Crystal  Space group  Case  Functional  Remark  Local magnetic moment of the Ti defect atom along the cell's [μB]
NiAl  Pm-3m, cubic  Ti on the Ni site  DFT-PBEsol  it's magnetic in only some functionals  0.00
RhAl  Pm-3m, cubic  Ti on the Rh site  DFT-PBEsol  it's magnetic in only some functionals  0.82